{"compound": "interstitial C near the interface of SiO2 on 4H-SiC(11-20)", "system": "1.3 Å into the amorphous SiO2 from interface 2, bonded to 1 C + 1 H + 1 O + 1 Si at charge +2, bonded to 1 O + 2 Si at charge -2", "method": "HISS", "remark": "one site in one model; the defect moves or rebonds away from this site; the same calculation in HSE06 missed its lab check", "effective correlation energy U (charge +1) [eV]": -1.02}
{"compound": "B1 lead sulfide", "system": "Na substitutional on Pb (Na_{Pb})", "method": "HSE06 + a hydrogenic model with r2SCAN's band mass", "remark": "spin-orbit coupling matters here, and is left out; this method missed its lab check", "transition level above valence band (0/-1) [eV]": 0.00, "transition level below conduction band (0/-1) [eV]": 0.80}
{"compound": "bare Mo(110)", "system": "C atom (bonded to H and 2 C, and to 2 Mo of the surface; one of 2 alike) of intact adsorbed Ru(acac)3, coverage 0.65 per nm²", "method": "r2SCAN ΔSCF on r2SCAN+rVV10 geometries", "remark": "not checked against measurements; partly dissociated, with a bond stretched by over 18%; at best metastable, as a reacted form is lower", "core-level C 1s binding-energy shift (relative to C bonded to 4 H in gaseous CH4, after adding the adsorbate-free surface's work function) [eV]": -1.85, "initial-state part of the C 1s shift (relative to C bonded to 4 H in gaseous CH4, after adding the adsorbate-free surface's work function) [eV]": 2.34, "final-state (screening) part of the C 1s shift (relative to C bonded to 4 H in gaseous CH4, after adding the adsorbate-free surface's work function) [eV]": -4.19}
{"compound": "monoclinic hafnium oxide", "space_group": "P21/c, monoclinic", "system": "pair made of a Si substitutional on Hf and a F substitutional on O (Si_{Hf}–F_{O}), charge 0, spin 1/2, on the O site with 3 Hf at a mean 2.08 Å, about C1 symmetry, nucleus: Hf with 7 O at 2.03 to 2.24 Å, 3.48 Å from the atom with the most spin", "method": "DD-PBE0 on HSE06 geometries", "net spin on the atom (in its Voronoi cell) [electrons]": 0.006}
{"compound": "Si0.5Ge0.5(100)-(2×1), one H per dimer atom, with 4.9 HCl nm⁻² adsorbed", "system": "reaction HCl(g) → HCl(surface, split or whole), 1.23 nm² supercell", "method": "HSE06//r2SCAN+rVV10", "remark": "r2SCAN+rVV10 missed its lab check on metals; a rebuilt layer, which a real surface needn't reach; one random arrangement of the alloy", "mean reaction energy (from zero up to this coverage) [eV]": -0.68, "mean reaction energy (from 3.3 per nm² up to this coverage) [eV]": -0.72}
{"compound": "CHOH on the (0001) surface of ruthenium precovered with 11.8 fluorine atoms per nm²", "system": "supercell area of 1.02 nm²", "method": "rev-vdW-DF2", "shortest bond from adsorbate C to surface Ru [Å]": 2.08, "C-H bond length within the adsorbate [Å]": 1.10, "C-O bond length within the adsorbate [Å]": 1.26, "O-H bond length within the adsorbate [Å]": 1.05}
{"compound": "In_Ta substitutional defect in amorphous Ta50C25N25", "system": "site average", "method": "r²SCAN", "remark": "a learned potential made the glass", "Bader charge of In [e]": 0.67, "Bader volume of In [Å³]": 16.0, "magnetic moment of In [μB]": 0, "distance from In to its nearest atom [Å]": 2.24}
{"compound": "tetragonal hafnium silicate", "space_group": "I41/amd, tetragonal", "system": "pair made of an O vacancy defect and a Ti substitutional on Hf (Vac_{O}–Ti_{Hf}), q = -1, S = 1/2, approximate Cs symmetry", "method": "HSE06", "net spin on all the Hf atoms [electrons]": 0.00, "net spin on all the O atoms [electrons]": 0.06, "net spin on all the Si atoms [electrons]": -0.01, "net spin on all the Ti atoms [electrons]": 0.95}
{"compound": "Re at the Σ3 (111)[1-10] symmetric tilt grain boundary in bcc W", "system": "one solute atom per 0.70 nm²", "method": "PBEsol", "remark": "only its sign in r2SCAN was checked against measurements", "Rice-Wang change in the work of separation per solute atom (negative if embrittling) (solute at its most stable site on either fracture surface) [eV]": 0.17}
{"compound": "wet-etch step in which aqueous F⁻ breaks the Si-O bond of the SiO2 cluster model SiF3-OSiH3", "system": "1 further explicit water, etchant at 1 mol/L, associative path", "method": "ωB97M-V/SMD//B3LYP-D4", "remark": "this method missed its lab check; with so few waters the barrier may be far off", "Gibbs energy barrier at 25 °C (largest rise from the reactants or any minimum reached first, even off the path) [kJ/mol]": 74.7, "log10 of the Eyring rate per bond in s⁻¹ (25 °C, 1 mol/L of etchant)": -0.3}
{"compound": "diffusion of the interstitial C along the coincidence interface of IrAl(110) with Ta-terminated WC-type TaN(0001)", "system": "9:16 supercell match, relative rotation 5.9°, with the strain (-0.4% and -4.2%) applied to TaN", "method": "RPBE", "remark": "the same calculation in r2SCAN missed its lab check; an idealized interface", "segregation energy from the same defect in bulk IrAl (negative if bound) [eV]": -3.78}
{"compound": "amorphous InGaZnO4 of low density (4.75 g/cm³)", "system": "O atom (bonded to 1 Ga and 2 Zn; 3.96 Å from the defect) at interstitial H (charge -1; as a hydroxyl; nearest metals In at 2.5 Å, Zn at 2.7 Å, Zn at 2.7 Å, In at 3.6 Å and Ga at 3.6 Å)", "method": "HSE06 on r2SCAN geometries", "remark": "such values missed their lab check; a learned potential made the glass; metals trap two of the electrons, and in HSE06 such forms are almost never as stable as charge +1", "quadrupole coupling C_Q of ¹⁷O [MHz]": 4.57}
{"compound": "t-phase HfO2 (P42/nmc) with 12.5% Y (cation-site basis) and 3.12% compensating O vacancies (O-site basis)", "system": "coherent with the (111) plane of the polar phase at -2% biaxial strain, in its own most stable orientation, one SQS supercell (Hf28Y4O62)", "method": "LDA", "remark": "the same calculation in r2SCAN+rVV10 missed its lab check; the tetragonal cell is distorted, and is tetragonal only on average", "mean static permittivity (at fixed strain)": 36.8, "static permittivity normal to the film (at fixed strain, with its fourfold axis at about 55° to the film's normal)": 51.3, "lowest principal static permittivity (at fixed strain)": 24.4, "middle principal static permittivity (at fixed strain)": 28.2, "highest principal static permittivity (at fixed strain)": 57.7}
{"compound": "the reaction HfBr4(g) + 8 SiH2I2(g) → HfSi2(s) + 4 SiI4(g) + 2 SiBr2(g) + 8 H2(g)", "method": "optB88-vdW//rev-vdW-DF2", "remark": "this method missed its lab check, putting depositions too far uphill", "electronic reaction energy [eV]": 3.43, "reaction free energy with each gas at 1 bar (200 °C) [eV]": 1.04, "reaction free energy with each gas at 1 bar (300 °C) [eV]": 0.61, "reaction free energy with each gas at 1 bar (400 °C) [eV]": 0.16}
{"compound": "C-alloyed BaZrO3 perovskite with 1 C on the Zr sublattice per 8 formula units", "system": "stress-free, space group Cm, pseudocubic axes a ≤ b ≤ c, single domain at 0 K and fixed strain", "method": "PBEsol", "remark": "the same calculation in r2SCAN+rVV10 missed its lab check; the cell is polar, so this may be a frozen ferroelectric's response", "lowest principal static permittivity": 37.9, "middle principal static permittivity": 42.9, "highest principal static permittivity": 44.4}
{"compound": "clean Al(111) surface", "system": "O atom (bonded to H and C, and to Al of the surface) of intact adsorbed hexafluoroacetylacetone (enol), coverage 0.91 × 10¹⁴ cm⁻²", "method": "RPBE ΔSCF on r2SCAN+rVV10 geometries", "remark": "not checked against measurements", "core-level O 1s binding-energy shift (relative to O bonded to H and C in gaseous Hhfac, after adding the adsorbate-free surface's work function) [eV]": -2.52}
{"compound": "an intermediate of the gas-phase protolysis IrF6 + PH3 → Ir(PH2)F5 + HF", "system": "quartet, whose only reacting bonds are the old Ir-F and the new H-F", "method": "PW6B95-D3(BJ)//ωB97X-D3(BJ)", "remark": "not checked against measurements; strong spin-orbit coupling is left out", "enthalpy at 298 K relative to the separated reactants [kJ/mol]": -28.9}
{"compound": "MnCl2(10-14) facet", "system": "reaction Mn* + 2 Cl* + 2 CH3OH(g) → Mn vacancy + Mn(OCH3)2(g) + 2 HCl(g) at a top Mn atom (originally bonded to 5 Cl), 1.58 nm² supercell", "method": "HSE06-D3(BJ)//r2SCAN+rVV10", "remark": "r2SCAN+rVV10 missed its lab check on which materials etch", "overall reaction energy per atom removed [eV]": 4.93}
{"compound": "Ge(100)-(2×1), with one H on each dimer atom", "system": "etch step F2(g) → F (on a further Ge) + F (on the site's own Ge), with none of the surface's bonds parted, though Ge-Ge is stretched to 3.0 Å (the first reaction of F2 near the Ge-Ge back bond of (*Ge)2GeF2; once the site has reacted with 1 HF), 1.28 nm² cell", "method": "r2SCAN+rVV10", "change in the cell's outward dipole (with the products adsorbed, from the surface before the step) [e Å]": -0.40}
{"compound": "single N adatom on the Ir(100) surface", "method": "RPBE", "remark": "the same calculation in r2SCAN+rVV10 missed its lab check on barriers", "hopping diffusion barrier in the easiest direction [eV]": 0.173}
{"compound": "α-alumina", "system": "pair made of a Ga substitutional on Al and a Ga substitutional on Al (Ga_{Al}–Ga_{Al}), charge -1, spin 1/2, about C1 symmetry, nucleus: O with 3 Al at 1.81 to 1.92 Å and 1 Ga at 2.00 Å, 2.0 Å from the atom with the most spin", "method": "HSE06", "remark": "this charge is never the stable one", "principal ¹⁷O hyperfine value (smallest in size) [MHz]": -153, "principal ¹⁷O hyperfine value (middle in size) [MHz]": -153, "principal ¹⁷O hyperfine value (largest in size) [MHz]": -201, "core-polarization part of the isotropic ¹⁷O hyperfine coupling [MHz]": 10.4}
{"compound": "trigonal Al3Ni2", "space_group": "P-3m1, trigonal", "system": "bound Ar–vacancy pair, with the vacancy on the Al site,, lowest of the distinct Al sites, coordination of Ar: 5 Al + 2 Ni, host Ni atoms moved off lattice positions", "method": "r2SCAN+rVV10 on rescaled r2SCAN geometries", "remark": "not checked against measurements; includes the vacancy's move to another kind of site", "binding energy of interstitial Ar to the vacancy (positive if they attract, without zero-point energy) [eV]": 3.51, "binding energy of interstitial Ar to the vacancy (positive if they attract, with zero-point energy from r2SCAN) [eV]": 3.52}
{"compound": "La on the Hf sublattice paired with a missing O atom at the 180° ferroelectric domain wall on (010) in polar orthorhombic (Pca2₁) Hf0.5Zr0.5O2", "system": "wall locally of Pbca type, reversed tetragonal component, polar layers in register, alternating planar cation order along c, q = +1, defect at (0, 0, 0) and (0.25, -0.25, 0.25) in parent (non-polar) cell units, 3-fold-coordinated O site, 1 defect / 53 Å² of wall", "method": "r2SCAN+rVV10", "remark": "not checked against measurements; the defect's form is only metastable; a lower form, in which an atom hops or much of the host moves, isn't counted; uncorrected for its images' field, which can attract the wall", "binding energy to the wall (positive if they attract) [eV]": 0.070}
{"compound": "TaN", "space_group": "P-6m2", "system": "Mg on Ta's site", "method": "optB86b-vdW on r2SCAN geometries", "remark": "not checked against measurements", "solution energy (against bulk Mg and bulk Ta) [eV]": 2.37}